When single V atom on free-standing monolayer 1H-MoSe₂ with one Se of the top layer substituted by O is calculated with RPBE on r2SCAN+rVV10 geometries (remark: not checked against measurements; a trap on the path costs more to leave; assumes that the spin changes freely), the barrier to pass through the sheet from where it lands (from above) is 1.60 eV and the barrier to pass through the sheet from where it lands (from below) is 1.34 eV.
We ran RPBE on r2SCAN+rVV10 geometries on one Pt atom on free-standing pristine monolayer 1H-WSe2, at 2% biaxial tension (remark: not checked against measurements; the top is a crossing of two electronic states) and found that its barrier to pass through the sheet from where it lands is 2.12 eV.
When one S atom on free-standing monolayer h-BN with a 21.8° tilt grain boundary of pentagons and heptagons containing B–B bonds (the relaxed defect's faces differ, one named the top side) is calculated with RPBE-D3(0) on r2SCAN+rVV10 geometries (remark: r2SCAN+rVV10 missed the one such barrier measured; bonds of the sheet break open; a lower site may be missing; the atom probably desorbs more easily than it passes; partly strain, at r2SCAN+rVV10's lattice constant), the barrier to pass through the sheet from where it lands (from above) is 4.61 eV and the barrier to pass through the sheet from where it lands (from below) is 3.46 eV.
We ran r2SCAN+rVV10 on one Sc atom on a perfect GaSe monolayer without a substrate (remark: not checked against measurements; a trap on the path costs more to leave) and found that its barrier to pass through the sheet from where it lands is 0.75 eV.